## Zn2SnO4 (space group P4122), Ni on Sn's site
DD-RSH-CAM results
dNN(Ni–O) at q = -1: 1.94 Å
distance of the Ni atom from the lattice site, charge -1: 0.01 Å
dNN(Ni–O) at q = -2: 2.05 Å
distance of the Ni atom from the lattice site, charge -2: 0.00 Å